{"compound": "the reactant complex of the gas-phase oxidative addition Pt(CH3)2 + SiH2Cl2 → Pt(SiH2Cl)(CH3)2Cl", "system": "singlet", "method": "PBE0-D3(BJ)//ωB97X-D3(BJ)", "remark": "not checked against measurements", "relative enthalpy at 298 K (vs. separated reactants) [kJ/mol]": -103.5}
{"compound": "Al–acac cleavage in Al(N(CH3)2)2(acac)* yielding Al(N(CH3)2)2* + acac* on the Al/Ni-terminated NiAl(110) slab", "system": "acac: acetylacetonate", "method": "rev-vdW-DF2", "remark": "the saddle has no imaginary mode on a rigid slab; the barrier may be too low, as DFT didn't follow the whole path; the saddle is mainly another motion than the bond's breaking", "transition-state Al–O bond length for the bond being broken [Å]": 3.56, "Bader charge on the adsorbate in the transition state (net) [e]": -0.68, "ZPE correction to Ea,fwd [eV]": -0.07}
{"compound": "gaseous MoCl4(OtBu)", "system": "name: (tert-butoxo)tetrachloromolybdenum", "method": "binary-encounter-Bethe (BEB) theory on Hartree-Fock orbitals with an ωB97M-V threshold", "remark": "not checked against measurements; its ionization threshold is unsure; Hartree-Fock's electronic state may differ from DFT's", "electron-impact TICS at 70 eV [Å²]": 26.7, "electron-impact TICS at 100 eV [Å²]": 26.2, "electron-impact TICS at 200 eV [Å²]": 20.9, "electron-impact TICS at 500 eV [Å²]": 12.3, "electron-impact TICS at 1000 eV [Å²]": 7.46}
{"compound": "α-cristobalite SiO2(101) slab bearing 4.9 single silanols (≡Si-OH) per square nanometer of surface", "system": "band of the O-H stretch of OH bonded to Si (2 modes per cell) at the reacting site before the step O-H* + InMe3 → O-InMe2* + CH4, computational cell 1.6 nm² in area", "method": "rev-vdW-DF2", "remark": "such values missed their lab check in r2SCAN+rVV10", "mean harmonic wavenumber weighted by IR intensity [cm-1]": 3622}
{"compound": "Si,Ce-codoped polar orthorhombic ZrO2 (Pca2₁) with 6.25% Si and 6.25% Ce on the cation sites", "system": "zero stress, single Zr28Si2Ce2O64 SQS, single domain, axis 1 ∥ long axis, axis 3 ∥ P (fluorite reference)", "method": "DFT (LDA)", "remark": "not checked against measurements", "piezoelectric coefficient d33 [pm/V]": -4.6, "piezoelectric coefficient d31 [pm/V]": -1.2, "piezoelectric coefficient d32 [pm/V]": -3.0, "piezoelectric coefficient d15 [pm/V]": -1.7, "piezoelectric coefficient d24 [pm/V]": 13.4, "substrate-clamped piezoelectric response d33,f along c [pm/V]": -6.14}
{"compound": "alpha-gallium(III) nitride", "system": "V_Ga–B_Ga pair, charge -2, spin 1/2, about C1 symmetry, nucleus: Ga with 4 N at 1.93 to 2.00 Å, 2.0 Å from the atom with the most spin", "method": "PBEsol on HSE06 geometries", "remark": "the isotropic part lacks core polarization", "⁶⁹Ga isotropic hyperfine coupling [MHz]": -72.8, "Ga-69 dipolar hyperfine constant A_dip (A∥ = A_iso + 2A_dip) [MHz]": -2.19}
{"compound": "InGaZnO4 in a low-density amorphous state at 5.24 g/cm³", "system": "O atom (bonded to 2 Ga and 1 Zn; 2.67 Å from the defect) at an O vacancy holding one H (charge +1; as H on metal; the missing O was bonded to 1 In and 2 Zn; nearest metals Zn at 1.8 Å, In at 2.2 Å, Zn at 2.9 Å, Ga at 3.1 Å and Ga at 3.2 Å)", "method": "HSE06 on r2SCAN geometries", "remark": "such values missed their lab check; a learned potential made the glass", "¹⁷O quadrupole coupling constant (C_Q) [MHz]": -4.75}
{"compound": "clean (010) face of orthorhombic NiSi (Pnma, shortest axis b)", "system": "surface Ni atom (bonded to 4 Si, and to Cl of the adsorbate; 0.1 Å above the adsorbate-free surface's top heavy atom) beside reacted SiCl4 (split into Cl3Si (on Ni and Si) and Cl (on Si)), surface concentration Γ = 0.89 nm⁻²", "method": "RPBE ΔSCF on r2SCAN+rVV10 geometries", "remark": "its lab check passed, but had no case like this; the thin slab distorts; the surface is metastable, as it has a lower form; other products may be lower", "Ni 2p3/2 chemical shift referenced to the substrate's own Ni 2p3/2 line [eV]": -0.87}
{"compound": "gas-phase reaction HfCp2Cl2 → HfCpCl2 + Cp", "method": "r2SCAN-D4//PBE0-D3(BJ)", "remark": "not checked against measurements", "reaction enthalpy for bond cleavage at 298 K [kJ/mol]": 358.8}
{"compound": "rutile TiO2 supercell (8 formula units) with 1 Pb and 2 Ta substituting for Ti atoms", "system": "lowest-energy configuration found, relaxed to zero stress, space group Cm", "method": "HSE06 on r2SCAN+rVV10 geometries", "remark": "not checked against measurements", "calculated band-gap energy [eV]": 2.71}
{"compound": "initially bare Cu(111), then modified (added Cl: 1.5 per nm²)", "system": "recoil ejection of CuCl from the surface, kick along the outward normal to the group CuCl as a whole with ligands that it shared with its neighbours, which has 9 Cu-Cu and 2 Cl-Cu bonds to the surface and whose Cu lies 1.84 Å below the highest atom, 0.66 nm² cell at 0 K, one trajectory after a recoil of 4.85 eV", "method": "r2SCAN molecular dynamics", "mag. moment on the CuCl (atomic spheres, 16.97 fs) [μ_B]": 0.00, "mag. moment on the CuCl (atomic spheres, 35.24 fs) [μ_B]": 0.00, "mag. moment on the CuCl (atomic spheres, 57.7 fs) [μ_B]": 0.00, "mag. moment on the CuCl (atomic spheres, 81.33 fs) [μ_B]": 0.00, "mag. moment on the CuCl (atomic spheres, 110.09 fs) [μ_B]": 0.00, "mag. moment on the CuCl (atomic spheres, 150.28 fs) [μ_B]": 0.00}
{"compound": "O interstitial in an amorphous In-Ga mixed oxide (In:Ga = 1:1 by moles of metal)", "system": "at a site where it rests at charge 0 as a peroxide ion, with O bonded to Ga at 1.95 Å, and O bonded to Ga at 1.92 Å, Ga at 1.96 Å", "method": "HSE06 (relaxed in HSE06)", "remark": "a learned potential made the glass; not checked against measurements, and a related check on crystals missed; one site in one model", "(0/−) defect level below the bottom of the conduction band [eV]": 0.86, "(−/2−) defect level below the bottom of the conduction band [eV]": 1.07, "(0/2−) defect level above the top of the valence band [eV]": 1.86, "(0/−) defect level above the top of the valence band [eV]": 1.96, "(−/2−) defect level above the top of the valence band [eV]": 1.75}
{"compound": "RuF5 + Si2H6 → RuHF4 + SiH3SiH2F TS (ligand exchange, gas phase)", "system": "quartet path", "method": "ωB97X-D3(BJ)", "imaginary-mode wavenumber (magnitude) [cm-1]": 265, "length of the extra ruthenium-silicon bond connecting the two reaction partners [Å]": 2.89, "order of the additional ruthenium-silicon bond between the two reacting species from Mayer analysis": 0.22, "Hirshfeld charge of the first reactant fragment [e]": -0.16, "net unpaired spin population on the atoms from the first reactant": 3.00}
{"compound": "gaseous SbCl2(OMe)", "system": "name: dichloro(methoxo)antimony", "method": "binary-encounter-Bethe (BEB) theory on Hartree-Fock orbitals with an ωB97M-V threshold", "remark": "not checked against measurements", "electron-impact ionization rate constant (Maxwellian EEDF, Te = 2 eV) [m³/s]": 2.2e-16, "electron-impact ionization rate constant (Maxwellian EEDF, Te = 3 eV) [m³/s]": 2.2e-15, "electron-impact ionization rate constant (Maxwellian EEDF, Te = 5 eV) [m³/s]": 1.6e-14, "electron-impact ionization rate constant (Maxwellian EEDF, Te = 10 eV) [m³/s]": 9.2e-14}
{"compound": "reaction BC* → B* + C* on Al/Rh-terminated RhAl(110)", "method": "r2SCAN+rVV10//rev-vdW-DF2", "remark": "not checked against measurements", "reaction energy with each species adsorbed separately [eV]": 0.77}
{"compound": "H interstitial in an amorphous Ga-Zn mixed oxide (Ga:Zn = 2:1 by moles of metal)", "system": "total charge -1, r(H–Zn)₁ = 1.72 Å, r(H–Zn)₂ = 1.73 Å, r(H···O) = 2.65 Å to the nearest O", "method": "DFT-r2SCAN", "remark": "a learned potential made the glass; this method's wavenumbers just missed their lab check", "highest harmonic vibrational frequency of H [cm-1]": 1403, "Bader charge of H [e]": -0.46}
{"compound": "gas-phase dissociative ionization e⁻ + Si(nBu)F3 → SiF3⁺ + nBu + 2 e⁻", "method": "r2SCAN-D4//ωB97X-D3(BJ)", "remark": "not checked against measurements", "0 K thermochemical limit for the reaction [eV]": 13.12}
{"compound": "free-standing 1T-ZrSe2 monolayer with one Zr atom replaced by vanadium", "method": "r2SCAN+rVV10", "remark": "depends on the cell's size; the carrier is lower when delocalised; such values missed their lab check", "(2+/+) defect level above the top of the valence band [eV]": -0.66, "(2+/+) defect level below the bottom of the conduction band [eV]": 1.50, "charge-state transition energy E(+2/+1) on the absolute vacuum scale [eV]": -6.65, "(+/0) defect level above the top of the valence band [eV]": -0.25, "(+/0) defect level below the bottom of the conduction band [eV]": 1.09, "charge-state transition energy E(+1/0) on the absolute vacuum scale [eV]": -6.24}
{"compound": "amorphous 4:2:3 indium-gallium-zinc oxide", "system": "O atom (bonded to 1 In and 3 Zn; 2.68 Å from the defect) at an O vacancy (charge 0; the missing O was bonded to 3 In; nearest metals In at 1.5 Å, In at 2.1 Å, In at 2.5 Å, Zn at 2.8 Å and Zn at 3.3 Å)", "method": "LAK on r2SCAN geometries", "remark": "such values missed their lab check; a learned potential made the glass", "¹⁷O quadrupole coupling constant (C_Q) [MHz]": 1.06}
{"compound": "gaseous AlH2(NCO)", "system": "name: dihydrido(isocyanato)aluminium", "method": "PBE0-D3(BJ)//ωB97X-D3(BJ)", "remark": "not checked against measurements", "ionisation energy (vertical) [eV]": 10.46, "AIE [eV]": 10.38, "vertical electron affinity [eV]": 0.38, "EA_adiab [eV]": 0.81, "first VDE of the corresponding monoanion [eV]": 1.66}
{"compound": "O at the asymmetric 22° grain boundary (10 -9 -1 7)/(5 -11 6 7) in hcp Ru", "system": "lowest arrangement found, 1.69 solute atoms per nm²", "method": "r2SCAN + Landauer transport", "remark": "this method missed its lab check on pure metals' clean boundaries; the solute changed the boundary's structure", "solute-induced increase in specific grain boundary resistance [fΩ m²]": 0.061, "RA [fΩ m²]": 0.724, "average electron reflection coefficient, incident from the (10 -9 -1 7) grain [%]": 52.9, "average electron reflection coefficient, incident from the (5 -11 6 7) grain [%]": 54.0, "G/A (Landauer) [×10¹⁵ S/m²]": 0.7392}
{"compound": "the gas-phase dissociative electron attachment e⁻ + TiO(OH) → TiO⁻ + OH", "method": "B2GP-PLYP-D3(BJ)//ωB97X-D3(BJ)", "remark": "not checked against measurements", "0 K thermochemical limit for the reaction [eV]": 3.46}
{"compound": "the reaction CH2C(O)CHCO* → CH2C(CH)O* + CO* on Ni(111)", "method": "r2SCAN+rVV10//rev-vdW-DF2", "remark": "not checked against measurements", "reaction energy with each species adsorbed separately [eV]": -0.12}
{"compound": "Be/O co-substituted zinc-blende Al0.67Sc0.33N with cation-site Be and anion-site O fractions of 8.33% and 8.33% respectively", "system": "cell and ions relaxed to zero stress, single Al28Sc16Be4N44O4 SQS cell", "method": "DFT-PBEsol", "remark": "not checked against measurements", "total energy difference with respect to the wurtzite phase [meV per formula unit]": 103.3}
{"compound": "electron-induced dipolar dissociation of gaseous Al(SH)3 into Al(SH)2⁺ and SH⁻", "method": "r2SCAN-D4//ωB97X-D3(BJ)", "remark": "not checked against measurements", "0 K thermochemical limit for the reaction [eV]": 8.89}
{"compound": "gas-phase dissociative ionization e⁻ + MoCp2Cl2 → MoCp2Cl⁺ + Cl + 2 e⁻", "method": "B2GP-PLYP-D3(BJ)//ωB97X-D3(BJ)", "remark": "not checked against measurements; a ground state's spin is unsure", "0 K thermochemical limit for the reaction [eV]": 9.14}
{"compound": "initially bare TiN(100), after adsorbing 5.6 Cl per nm²", "system": "reaction 1/2 Cl2(g) → Cl(surface), 0.71 nm² cell", "method": "r2SCAN+rVV10", "remark": "not checked against measurements", "average ΔE of reaction over the coverage range from zero to the present coverage [eV]": -2.61, "mean ΔE_rxn from 2.8 nm⁻² up to this coverage [eV]": -2.48}
{"compound": "pair of neutral Sc and Fe atoms in vacuum", "system": "lowest-energy electronic solution found, vs. two non-interacting atoms", "method": "scalar-relativistic Hartree-Fock", "remark": "not checked against measurements", "interaction potential at an internuclear distance of 0.5 Å [eV]": 1029.5, "interaction potential at an internuclear distance of 0.6 Å [eV]": 536.3, "interaction potential at an internuclear distance of 0.7 Å [eV]": 288.7, "interaction potential at an internuclear distance of 0.8 Å [eV]": 164.0, "interaction potential at an internuclear distance of 0.9 Å [eV]": 98.47, "interaction potential at an internuclear distance of 1 Å [eV]": 61.82}
{"compound": "diffusion of the Si vacancy along the coincidence interface of B20 CoSi(001) with Ru(0001)", "system": "5:15 lattice match, 11.6° rotation, strains of 2.5% and -1.4% in Ru", "method": "RPBE", "remark": "the same calculation in r2SCAN missed its lab check; an idealized interface; not relaxed in its magnetic state; the interface was relaxed in a higher electronic state", "segregation energy relative to the same defect in bulk CoSi (negative = favourable) [eV]": -0.70}
{"compound": "CaNi2As2", "space_group": "I4/mmm", "system": "after r2SCAN structural relaxation", "method": "DFT-HSE06", "ρλ along the a axis at constant λ [×10⁻¹⁶ Ω m²]": 14.3, "ρλ along the c axis at constant λ [×10⁻¹⁶ Ω m²]": 9.71, "resistivity-mean free path product ρλ in the constant-λ approximation (from the orientationally averaged conductivity) [×10⁻¹⁶ Ω m²]": 12.3}
{"compound": "bare W(110)", "system": "reaction SiMe3(OMe) → C4H11OSi* + H* (by C-H scission; SiMe3(OMe) = methoxytrimethylsilane), 1.13 nm² cell", "method": "rev-vdW-DF2//r2SCAN+rVV10", "remark": "not checked against measurements", "energy of the adsorbed products relative to the separated reactants, with surface annealing [eV]": -1.88}
{"compound": "Cl at the Σ9 (221)[1-10] symmetric tilt grain boundary in bcc Mo", "system": "substituting for Mo, 1.12 solute atoms per nm²", "method": "r2SCAN + Landauer transport", "remark": "this method missed its lab check on pure metals' clean boundaries; may not be converged", "solute-induced increase in specific grain boundary resistance [fΩ m²]": 0.077, "RA [fΩ m²]": 0.971, "R̄ [%]": 53.7, "G/A (Landauer) [×10¹⁵ S/m²]": 0.5536}